First-principles data

transition-state theory on r2SCAN+rVV10 predicts that the reaction Ge2H6(g) → GeH3* + GeH3* (dissociative adsorption; GeH3 goes to the Si atom and GeH3 to the C atom) at the two atoms of one dimer (bare Si and bare C) on otherwise H-covered Si(001) with a (2×1) reconstruction (2.36 nm² supercell) (remark: this method missed its lab check on barriers) has a log k (base 10, s⁻¹) referenced to the adsorbed state, T = 800 °C of 9.7 and a log k (base 10, s⁻¹) referenced to the adsorbed state, T = 1000 °C of 10.1.
r2SCAN-D4//PBE0-D3(BJ) predicts that the gas-phase reaction In(NMe2)2(OH) → In(NMe2)(OH) + NMe2 (remark: not checked against measurements) has a BDE at 298 K of 180.0 kJ/mol.